Calculated properties

Compound  Space group  Functional  C–C nearest-neighbor distance [Å]  La–C nearest-neighbor distance [Å]
lanthanum carbide LaC₈  P6/mmm  r²SCAN  1.43  2.77